* hexagonal As1 B1 in P6_3/mmc, no. 194, isolated sheet, 3 layers: rev-vdW-DF2 (remark: doubtful) vertical height h between the lowest and highest atoms 7.422 angstrom
* H1 Li1 O1, neutral lithium vacancy in a sheet, 24-atom cell: PBE vertical height h between the lowest and highest atoms 4.209 angstrom, average displacement of first-nearest-neighbor atoms away from the defect site -0.047 angstrom, largest displacement of a host atom 1.332 angstrom
* PtSSe, As substituting for S in a sheet, 8.33% As: PBEsol vertical height h between the lowest and highest atoms 2.677 angstrom, average of the 3 shortest interatomic distances from the doping site 2.443 angstrom, relative variation of the area per atom 0.942 %
* S1 Se1 W1, neutral selenium vacancy in a sheet, under -1% of biaxial strain in its plane, 36-atom cell: PBE vertical height h between the lowest and highest atoms 3.461 angstrom, average displacement of first-nearest-neighbor atoms away from the defect site -0.038 angstrom, largest displacement of a host atom 0.152 angstrom
* S1 Se1 Ti1, substitutional arsenic impurity at the sulfur site in a sheet, 14.3% As: PBE vertical height h between the lowest and highest atoms 3.187 angstrom, average of the 3 shortest interatomic distances from the doping site 2.519 angstrom, relative variation of the area per atom -0.453 %
* Si3H, neutral H vacancy in a sheet, 32-atom cell: LDA vertical height h between the lowest and highest atoms 10.04 angstrom, average displacement of first-nearest-neighbor atoms away from the defect site 0.054 angstrom, largest displacement of a host atom 0.054 angstrom
* MoTe2, Bi substituting for Mo in a sheet, 12.5% Bi: PBEsol vertical height h between the lowest and highest atoms 4.362 angstrom, average of the 8 shortest interatomic distances from the doping site 3.081 angstrom, relative variation of the area per atom 3.185 %
* orthorhombic B1 N1 in Fmm2, no. 42, isolated sheet, 5 layers: rev-vdW-DF2 (remark: doubtful) vertical height h between the lowest and highest atoms 13.27 angstrom
* InTe (indium telluride), neutral tellurium vacancy in a sheet, 36-atom cell: PBEsol vertical height h between the lowest and highest atoms 5.940 angstrom, average displacement of first-nearest-neighbor atoms away from the defect site -0.406 angstrom, largest displacement of a host atom 0.482 angstrom
* WMo2S6, neutral Mo-on-W antisite in a sheet, 36-atom cell: PBEsol vertical height h between the lowest and highest atoms 3.121 angstrom, average displacement of first-nearest-neighbor atoms away from the defect site -0.001 angstrom, largest displacement of a host atom 0.005 angstrom
* Bi2 Sb2 Se1 Te5, neutral bismuth vacancy (next to 1 Se and 5 Te) in a sheet, 20-atom cell: PBEsol vertical height h between the lowest and highest atoms 7.449 angstrom, average displacement of first-nearest-neighbor atoms away from the defect site 0.001 angstrom, largest displacement of a host atom 1.881 angstrom
* Te, (0001) surface slab, about 14 Å thick: PBEsol (remark: doubtful) vertical height h between the lowest and highest atoms 11.32 angstrom
* AlCl3 (aluminum chloride), substitutional selenium impurity at the chlorine site in a sheet, under +1% of biaxial strain in its plane, 4.17% Se: PBEsol vertical height h between the lowest and highest atoms 2.872 angstrom, average of the 2 shortest interatomic distances from the doping site 2.483 angstrom, relative variation of the area per atom 0.000 %
* TaWS4 (tantalum tungsten sulfide), neutral tungsten vacancy in a sheet, 36-atom cell: LDA vertical height h between the lowest and highest atoms 3.401 angstrom, average displacement of first-nearest-neighbor atoms away from the defect site 0.016 angstrom, largest displacement of a host atom 0.220 angstrom
* PbBr2 (lead bromide), substitutional antimony impurity at the lead site in a sheet, 6.25% Sb: PBE vertical height h between the lowest and highest atoms 3.351 angstrom, average of the 6 shortest interatomic distances from the doping site 2.940 angstrom, relative variation of the area per atom 0.915 %
* Br5 I3 Pb2 Sn2, isolated sheet: PBE vertical height h between the lowest and highest atoms 3.884 angstrom
* Ga2 Se1 Te1, neutral selenium-on-gallium antisite defect (next to 1 Ga and 3 Se) in a sheet, 36-atom cell: PBE vertical height h between the lowest and highest atoms 5.303 angstrom, average displacement of first-nearest-neighbor atoms away from the defect site 0.210 angstrom, largest displacement of a host atom 0.473 angstrom
* Bi1 Sb1 Te3, neutral tellurium-on-bismuth antisite defect in a sheet, 20-atom cell: PBEsol vertical height h between the lowest and highest atoms 7.549 angstrom, average displacement of first-nearest-neighbor atoms away from the defect site 0.026 angstrom, largest displacement of a host atom 0.454 angstrom
* C, substitutional nitrogen in a sheet, under +1.5% of biaxial strain in its plane, 12.5% N: PBEsol vertical height h between the lowest and highest atoms 0.000 angstrom, average of the 3 shortest interatomic distances from the doping site 1.442 angstrom, relative variation of the area per atom 0.000 %
* Sc2 Se1 Te2, neutral selenium-on-tellurium antisite defect (6-fold site) in a sheet, 35-atom cell: PBEsol vertical height h between the lowest and highest atoms 6.659 angstrom, average displacement of first-nearest-neighbor atoms away from the defect site -0.112 angstrom, largest displacement of a host atom 0.122 angstrom
* NbW2S6, neutral S vacancy (next to 2 Nb and 1 W) in a sheet, 27-atom cell: r²SCAN vertical height h between the lowest and highest atoms 3.193 angstrom, average displacement of first-nearest-neighbor atoms away from the defect site -0.022 angstrom, largest displacement of a host atom 0.086 angstrom
* Ga2 S1 Se1, neutral sulfur vacancy in a sheet, 32-atom cell: PBE vertical height h between the lowest and highest atoms 5.089 angstrom, average displacement of first-nearest-neighbor atoms away from the defect site -0.250 angstrom, largest displacement of a host atom 0.476 angstrom
* Ge1 Se1, neutral selenium vacancy in a sheet, 36-atom cell: PBEsol vertical height h between the lowest and highest atoms 2.793 angstrom, average displacement of first-nearest-neighbor atoms away from the defect site -0.364 angstrom, largest displacement of a host atom 0.596 angstrom
* As2 Ge3 P4 Si3, substitutional sulfur impurity at the arsenic site (next to 2 Ge and 1 Si) in a sheet, 16.7% S: PBEsol vertical height h between the lowest and highest atoms 5.087 angstrom, average of the 3 shortest interatomic distances from the doping site 2.329 angstrom